Simulation summary

MACE-MPA-0 (machine-learned potential) gives GaPO4 [I-4] a C44 of 20.80 GPa, a VRH Poisson's ratio of 0.163, a polycrystalline longitudinal elastic wave velocity vl of 4.254 km s⁻¹, a transverse elastic wave velocity in the polycrystal of 2.699 km s⁻¹ and a Debye temperature ΘD from the average sound velocity of 350.6 K.
r²SCAN gives Ga4C [R-3m, rhombohedral] (+1% biaxial strain in the (0001) plane, other dimensions held) a near-Fermi-level density of states (DOS, window half-width ≈ 0.4 eV) of 0.221 states/eV per atom, a strain energy of 1.748 meV per atom and a mean in-plane normal stress in the tension-positive convention of 1.417 GPa.